r2SCAN gives InAg3Mg2La3 (Amm2, No. 38) a shear modulus of 13 GPa and a Young's modulus of 36 GPa.

r²SCAN+U gives TaTi4Ca4NaSi5O25 (P1, No. 1) a shear modulus of 73 GPa and a Young's modulus of 184 GPa.

r2SCAN predicts that Al2Hf6N (Fm-3m, No. 225) has a shear modulus of 49 GPa and a Young's modulus of 132 GPa.

r2SCAN gives ReNb2Hf (Immm, No. 71) a shear modulus of 76 GPa and a Young's modulus of 200 GPa.

r²SCAN+U predicts that SnMn7Cu8O16 (P-1, No. 2) has a shear modulus of 43 GPa and a Young's modulus of 117 GPa.

r²SCAN+rVV10 gives Ba2La2O5 (Pnma) a shear modulus of 26 GPa and a Young's modulus of 69 GPa.

r2SCAN gives CuPd6Mn2 (Immm, No. 71) a shear modulus of 51 GPa and a Young's modulus of 139 GPa.

r2SCAN gives cubic Laves phase Ni2Y a shear modulus of 51 GPa and a Young's modulus of 135 GPa.

r²SCAN+rVV10 gives alpha-W2ZrO8 a shear modulus of 31 GPa and a Young's modulus of 85 GPa.

r2SCAN gives YBaCl5 (C2/c, No. 15) a shear modulus of 16 GPa and a Young's modulus of 42 GPa.

r²SCAN+rVV10 predicts that Ag2HgSnTe2S2 (P1) has a shear modulus of 12 GPa and a Young's modulus of 34 GPa.

r²SCAN+rVV10 predicts that NbOBr2Cl (C2, No. 5) has a shear modulus of 11 GPa and a Young's modulus of 28 GPa.

r2SCAN gives Ir2NbTi3 (P4mm, No. 99) a shear modulus of 89 GPa and a Young's modulus of 234 GPa.

r2SCAN gives Pd3LaSe4 (Pm-3n, No. 223) a shear modulus of 28 GPa and a Young's modulus of 75 GPa.

LDA gives YbB12 (Fm-3m, No. 225) a shear modulus of 198 GPa and a Young's modulus of 459 GPa.

r²SCAN+rVV10 gives OsY2 (I4/mmm, No. 139) a shear modulus of 34 GPa and a Young's modulus of 87 GPa.